First-principles data

| Compound | Space group | System | Method | Remark | Energy of substitution [eV] |
|---|---|---|---|---|---|
| Ca3Mg2Ag | P4/mmm, tetragonal | In-for-Mg substitution (InMg), substituted fraction x = 1/8 | HSE | - | -0.92 |
| Mn6CN2 | P-31m, trigonal | Cl-for-N substitution (ClN), substituted fraction x = 1/6 | r²SCAN | - | 2.66 |
| W13Cr3 | Amm2, orthorhombic | Hf-for-W substitution (HfW) (site 2 of 7), substituted fraction x = 1/26 | SG4 | doubtful: it includes the strain energy of another functional's geometry | -0.05 |
| AgFeZr2F11 | C2/m, monoclinic | Lu-for-Zr substitution (LuZr), substituted fraction x = 1/4 | mBEEF | doubtful: it includes the strain energy of another functional's geometry | -0.12 |
| zinc silicate phase II | - | Cd-for-Si substitution (CdSi), substituted fraction x = 1/4 | r²SCAN | - | 10.22 |
| Ti3NbGe8 | C222, orthorhombic | vanadium-for-Nb substitution, substituted fraction x = 1/4 | r2SCAN+SOC | doubtful: it includes the strain energy of another functional's geometry | 0.69 |
| Ti5Ge3 | P63/mcm, hexagonal | Au-for-Ge substitution (AuGe), substituted fraction x = 1/12 | r²SCAN | - | 1.33 |
| ScTe (scandium monotelluride) | P63/mmc, hexagonal | Se-for-Te substitution (SeTe) (site 2 of 2), substituted fraction x = 1/16 | PBEsol+SOC | - | -0.66 |
| CoAl2 | P4/mmm | Pb substituting for Al, 1 in 16 | GGA-PBEsol | - | 1.96 |
| In2Ga2As3Sb | Pmm2, orthorhombic | Zn-for-Ga substitution (ZnGa) (next to 4 As), substituted fraction x = 1/8 | WC | doubtful: it includes the strain energy of another functional's geometry | 0.38 |
| breyite (CaSiO3) | P-1 | Sb substituting for Si (site 1 of 3), 1 in 6 | WC | doubtful: it includes the strain energy of another functional's geometry | 7.06 |
| PdAl2 | Fm-3m, cubic | Ru-for-Pd substitution (RuPd), substituted fraction x = 1/16 | PET-MAD-S 1.6 (machine-learned potential) | - | 0.71 |
| RuBi2O6 | C2/m, monoclinic | Ge-for-Bi substitution (GeBi) (8-fold site), substituted fraction x = 1/8 | GGA-PBEsol | - | -0.19 |
| WAlO4 | C2/m | Pb substituting for Al, 1 in 6 | r²SCAN | - | 7.72 |
| LiBi3O4At2 | C2, monoclinic | N-for-O substitution (NO), substituted fraction x = 1/12 | GGA-PBEsol | doubtful: the cell isn't fully relaxed | 4.14 |
| IrCuIn4 | Fmmm, orthorhombic | Ag-for-Cu substitution (AgCu), substituted fraction x = 1/4 | HSE | - | 0.12 |
| BaIr | P63/mmc | Pt substituting for Ir (site 1 of 2), 1 in 16 | r2SCAN+SOC | doubtful: it includes the strain energy of another functional's geometry | -1.03 |
| Sc3Rh2In3 | P-62m, hexagonal | Ag-for-Rh substitution (AgRh), substituted fraction x = 1/6 | LDA | doubtful: it includes the strain energy of another functional's geometry | 0.96 |
| Ga7P2As2Sb3 | P1, triclinic | Cd-for-Ga substitution (CdGa) (next to 4 Sb), substituted fraction x = 1/14 | LDA | doubtful: it includes the strain energy of another functional's geometry | 0.77 |
| Ga4NP3 | Pmm2, orthorhombic | Se-for-P substitution (SeP) (site 2 of 2), substituted fraction x = 1/12 | HSE | doubtful: it includes the strain energy of another functional's geometry | 0.32 |
| Zr3Ir2NiZnAl2 | Cm, monoclinic | Ta-for-Zr substitution (TaZr) (site 1 of 2), substituted fraction x = 1/9 | LDA | doubtful: it includes the strain energy of another functional's geometry | 0.90 |
| hcp ruthenium metal | P63/mmc, hexagonal | substitutional Mg (MgRu), substituted fraction x = 1/36 | PET-MAD-S 1.6 (machine-learned potential) | - | 0.30 |
| Y6In2C | Fm-3m | Si substituting for C, 1 in 4 | SevenNet-l3i5 (machine-learned potential) | - | 1.77 |
| La2Cu2O5 | Pbam, orthorhombic | Fe-for-Cu substitution (FeCu), substituted fraction x = 1/8 | GGA-PBEsol | doubtful | -1.16 |
| NaAg2BiBr6 | R3, rhombohedral | Ca-for-Na substitution (CaNa), substituted fraction x = 1/4 | r2SCAN+D3(BJ)-ATM | - | -0.50 |
| InGa5P6 | R3 | Cd substituting for In, 1 in 4 | LDA | doubtful: it includes the strain energy of another functional's geometry | 0.94 |
| SnSi3 | P3m1 | Al substituting for Sn (site 2 of 2), 1 in 8 | BLYP | doubtful: it includes the strain energy of another functional's geometry | -0.72 |
| TiPtS4 | P-3m1, trigonal | Fe-for-Ti substitution (FeTi), substituted fraction x = 1/4 | SCAN | doubtful: it includes the strain energy of another functional's geometry | 4.28 |
| Pd3AuBi6Sb2 | R-3, rhombohedral | Ag-for-Au substitution (AgAu), substituted fraction x = 1/4 | optB88-vdW | doubtful: it includes the strain energy of another functional's geometry | 0.55 |
| D022 tantalum trialuminide | - | In-for-Ta substitution (InTa), substituted fraction x = 1/9 | LDA | doubtful: it includes the strain energy of another functional's geometry | 3.19 |
| YSi2 | P6/mmm | Cu substituting for Si, 1 in 16 | r2SCAN+D3(BJ) | - | -1.57 |
| ZnNi2Se4 | I41/amd, tetragonal | Al-for-Zn substitution (AlZn), substituted fraction x = 1/4 | PET-OMat-S (machine-learned potential) | - | -0.41 |